According to r2SCAN+rVV10, an unsupported 6-cation-layer slab model of the (100) surface of cubic fluorite CeO2 (Fm-3m) (with 1 × (3 O replaced by 2 N) on each face per 29 Å² cell) (remark: not checked against measurements) has an effective coordination number (ECN) in cation layer 1 from the surface, top and bottom averaged of 4.8, an effective coordination number (ECN) in cation layer 2 from the surface, top and bottom averaged of 7.8 and an effective coordination number (ECN) in cation layer 3 from the surface, top and bottom averaged of 8.0.